According to r2SCAN+D4, C1 O4 Ta1 (Cmmm, #65) has a ρ$_{calc}$ of 4.69 g/cm^3 and an E$_{compound}$ − E$_{competing}$ phases of 70 meV per atom.